First-principles data

La$_2$Ga$_2$Te$_2$SeS (Pm)
functional: DFT (PBEsol)
formation enthalpy: -1.2 eV atom⁻¹